With BEEF-vdW, we obtain for Li<sub>2</sub>MnSnSe<sub>4</sub> (I-4) a calculated widest gap near the Fermi level of 1.406 eV and a calculated gap between filled and empty levels of 1.406 eV. Measurements on Li2MnSnSe4 (orthorhombic) find a band gap of 2.03 eV.